Simulation summary

Compound & Symmetry & Case & Theory & Result \\
\hline
Zr2CuAl4 & Cmcm & - & r2SCAN & L* 77; color coordinate a* -2; b* value 3; metric chroma C*ab 4 \\
ZrAu4In & Cmmm & - & r2SCAN & unscreened plasma frequency 4.04 eV; root mean square (RMS) electron velocity on the Fermi surface 8.12 ×10⁵ m/s; resistivity–mean free path product (ρλ) 26.4 ×10⁻¹⁶ Ω m²; lowest plasma frequency ωp 3.43 eV; Drude plasma energy (maximum over directions) 4.42 eV; resistivity–mean free path product along the best axis 23.9 ×10⁻¹⁶ Ω m² \\
Ti3AlN & C2/m & - & r2SCAN & reflectivity for light of wavelength 450 nm 50 %; reflectivity for light of wavelength 550 nm 51 %; reflectivity for light of wavelength 633 nm 52 %; reflectivity for light of wavelength 650 nm 52 % \\
Cu2CdSn3S8 & R-3m & - & HSE06 & theoretical E_gap 1.5 eV \\
C10H6Br2O2S3 & P-1 & - & r2SCAN+rVV10 & shortest C–H bond length 1.08 angstrom; nearest-neighbour spacing d(C–C) 1.37 angstrom; shortest O–S bond length 1.45 angstrom; shortest C–S bond length 1.72 angstrom; shortest C–Br bond length 1.87 angstrom \\
ScRh4Sn2 & R-3m & - & r2SCAN & L* 74; color coordinate a* 4; b* value 3; metric chroma C*ab 5 \\
C20H30N4O10 & P-1 & - & r2SCAN+rVV10 & V/N 8 Å^3/atom \\
Nb2Rh2InSb & I-42d & - & r2SCAN shifted to the HSE06 gap & theoretical absorption onset relative to the band gap 0.32 eV; direct absorption edge (α = 10 μm⁻¹) 1.75 eV; α_dir(589 nm) 34 per μm; maximum theoretical PV efficiency for a 0.5-micrometer-thick absorber (direct absorption only) 23.9 % \\
beryllium selenide & P4/nmm & - & r2SCAN+rVV10 & ΔE(VB1–VB2) 0.00 eV \\
Li3Cr2PaTe6 & C2/m & - & r2SCAN+rVV10 & EFG Vzz (Cr) -0.39 ×10²¹ V/m²; asymmetry parameter of the electric field gradient at Cr 0.36; magnitude of CQ(Cr) 1.42 MHz; highest zero-field quadrupole resonance frequency of the Cr nuclei 0.728 MHz \\
Y2HfPt4Ga3 & P-4m2 & - & r2SCAN & V/N 19 Å^3/atom \\
RbTlTe5 & Cm & - & r2SCAN+rVV10 & electron effective mass along a direction 23° from [101] 0.055 m_e; electron effective mass perpendicular to that direction 0.94 m_e \\
Sr3SF3 & R-3 & - & r2SCAN & CBM effective mass 1.70 m_e \\
WCrCoIr & Pmmm & - & r2SCAN & interband part of Im ε(ω) at a photon energy of 3 eV 29; interband part of Im ε(ω) at a photon energy of 5 eV 11 \\
Na2Ca3PuO6 & C2/m & - & r2SCAN shifted to the HSE06 gap & refractive index at 589 nm for light polarized along b 1.81; n(589 nm) at 5° from the a axis 1.83; refractive index at 589 nm for light polarized nearly perpendicular to the ab plane 1.89 \\
Li3At2Cl & Imm2 & - & r2SCAN+rVV10 shifted to the HSE06 gap & refractive index na at 589 nm 1.91; refractive index at 589 nm for light polarized along b 1.92; refractive index along the c axis at 589 nm 1.92 \\
C34H26F2N10O4Pd & P-1 & - & r2SCAN+rVV10 & N 2p electron count per atom (filled states) 2.9; mean energy of the filled nitrogen 2p states measured from the valence band edge -5.66 eV; H 1s electron count per atom (filled states) 0.7; mean energy of the filled hydrogen 1s states measured from the valence band edge -6.57 eV; F 2p electron count per atom (filled states) 5.2; mean energy of the filled fluorine 2p states measured from the valence band edge -6.57 eV \\
inverse perovskite Sr3SnO & - & - & GW (G0W0@HSE06) & theoretical Eg (direct) 0.38 eV; QP weight at the VBM 0.73; spectral weight of the quasiparticle peak at the CBM 0.73 \\
Sr3IrIn3Ge2 & P-62m & - & r2SCAN & 400–700 nm absorption cross section per volume of a sphere in water in the small-particle limit 16 μm²/μm³; 700–1350 nm absorption cross section per volume of a sphere in water in the small-particle limit 4.7 μm²/μm³ \\
AcCuTh2N4 & Cmcm & - & r2SCAN & theoretical Eg (direct) 1.32 eV; theoretical band-gap energy (incl. SOC) 0.99 eV \\
MgPtAl2 & Cmcm & - & r2SCAN & 400–700 nm absorption cross section per volume of a sphere in water in the small-particle limit 20 μm²/μm³; 700–1350 nm absorption cross section per volume of a sphere in water in the small-particle limit 4.1 μm²/μm³ \\
K2ZnSnSe4 & I-42m & 119Sn Mössbauer spectroscopy & r2SCAN+rVV10 & Sn Mössbauer shift δ (w.r.t. CaSnO3 or SnO2) 1.56 mm/s; Sn quadrupole splitting 0.30 mm/s; EFG Vzz (Sn) -3.65 ×10²¹ V/m²; asymmetry parameter of the electric field gradient at Sn 0.00 \\
MgHf2Zr3N6 & C2/m & - & r2SCAN & EFG Vzz (Mg) -0.21 ×10²¹ V/m²; asymmetry parameter of the electric field gradient at Mg 0.06; magnitude of CQ(Mg) 0.995 MHz; highest zero-field quadrupole resonance frequency of the Mg nuclei 0.298 MHz; EFG Vzz (Hf) 3.03 ×10²¹ V/m²; asymmetry parameter of the electric field gradient at Hf 0.51 \\
BiCrS2 & P2/c & - & r2SCAN & Bi 6s electron count per atom (filled states) 1.9; barycentre of the filled part of the Bi 6s band referenced to the Fermi energy -11.00 eV; Bi 6p electron count per atom (filled states) 2.7; barycentre of the filled part of the Bi 6p band referenced to the Fermi energy -3.17 eV; Cr 3d electron count per atom (filled states) 4.7; barycentre of the filled part of the Cr 3d band referenced to the Fermi energy -2.81 eV \\
KZnAlF6 & Pnma & - & r2SCAN & mean Bader basin volume V_Bader of K 20.6 Å^3; mean Bader basin volume V_Bader of Zn 8.6 Å^3; mean Bader basin volume V_Bader of Al 3.0 Å^3; mean Bader basin volume V_Bader of F 13.8 Å^3 \\
RbTl2InBr4 & P2/m & - & r2SCAN+rVV10 & electron DOS effective mass 0.66 m_e; Nc at 300 K 1.3e+19 per cm³; CB1–CB2 separation 0.28 eV; hole effective mass mh* 0.40 m_e; m*_DOS,h 0.49 m_e; valence band effective density of states Nv at 300 K 8.6e+18 per cm³ \\
ZrH2I2Br2 & C2/m & - & r2SCAN+rVV10 & EFG Vzz (Br) 7.48 ×10²¹ V/m²; asymmetry parameter of the electric field gradient at Br 0.08; magnitude of CQ(Br) 55.9 MHz; highest zero-field quadrupole resonance frequency of the Br nuclei 28.0 MHz \\
NaYGeCl6 & P-31c & - & r2SCAN+rVV10 shifted to the HSE06 gap & direct absorption edge (α = 1 μm⁻¹) 5.27 eV; theoretical absorption onset relative to the band gap 0.07 eV; direct absorption edge (α = 10 μm⁻¹) 5.27 eV; α_dir(589 nm) 0.00 per μm; maximum theoretical PV efficiency for a 0.5-micrometer-thick absorber (direct absorption only) 0.0 % \\
La3Fe2Ga9 & Immm & - & r2SCAN & net magnetic moment μ 0.0 μB/atom \\
Ca2AgAu4Ge3 & P-4m2 & - & r2SCAN & DOS at EF with SOC 0.35 per eV per atom \\
Zr2Pd & I4/mcm & - & r2SCAN & 400–700 nm absorption cross section per volume of a sphere in water in the small-particle limit 17 μm²/μm³; 700–1350 nm absorption cross section per volume of a sphere in water in the small-particle limit 3.9 μm²/μm³ \\
Cr5As & C2/m & - & r2SCAN & unscreened plasma frequency 3.70 eV; root mean square (RMS) electron velocity on the Fermi surface 4.89 ×10⁵ m/s; resistivity–mean free path product (ρλ) 17.8 ×10⁻¹⁶ Ω m²; lowest plasma frequency ωp 1.16 eV; Drude plasma energy (maximum over directions) 5.47 eV; resistivity–mean free path product along the best axis 8.19 ×10⁻¹⁶ Ω m² \\